First-principles data

compound	space group	system	theory	result
Zn3Ni2Pd	-	slab model of the (110) surface, t ≈ 8 Å, outermost Ni atoms replaced with Mn	HSE	net spin moment 0.71 μ_B/atom
InNi2La(11-20) slab	P6_3/mmc	film thickness 11.0 Å	GGA-PBEsol	DOS near E_F (about ±0.2 eV) 0.700 states/eV per atom
cesium bromide	-	slab model of the (10-10) surface, t ≈ 13 Å, outermost Cs atoms replaced with K	GGA-PBEsol	theoretical smallest direct gap 3.973 eV
Al3CuIr2Ru2(11-20) slab	R-3m	film thickness 10.5 Å	v2-sregTM	DOS near E_F (about ±0.2 eV) 0.876 states/eV per atom
Zr3Nb2N5	C2/m	(100) surface, 4.6 Å film	HSE	theoretical bandgap 0.00 eV
SnNiPd	-	slab model of the (010) surface, approximately 9 Å thick, indexed in the ordered unit cell, with Cu on the outermost Pd sites	r²SCAN	electron work function 4.47 eV
fluorite-type In2Pt	-	substitutional tungsten on the platinum site, 1/8 substitution	MS0	substitutional energy 4.70 eV
stannite HgCu2GeS4	-	substitutional iron on the germanium site, 1/4 substitution	r²SCAN	net spin magnetisation per cell 4.001 μB; maximum local spin moment 3.497 μB